First-principles data

[rSCAN] ordered Ba0.5Sr0.5Pb2O3 [Amm2]: harmonic mean of the directional hole effective masses = 0.512 m_e